* amorphous InGaZnO4 of low density (5.53 g/cm³), O atom (bonded to 2 In, 1 Ga and 1 Zn; 2.84 Å from the defect) at an O vacancy holding two H (charge +2; as one H on metal and a hydroxyl; the missing O was bonded to 1 In, 1 Ga and 1 Zn; nearest metals Zn at 1.9 Å, In at 2.1 Å, Ga at 2.7 Å, Zn at 3.4 Å and Zn at 3.4 Å): LAK on r²SCAN geometries (remark: such values missed their lab check; a learned potential made the glass; the sign means little, as η is near 1) ¹⁷O NMR quadrupolar coupling parameter C_Q 2.56 MHz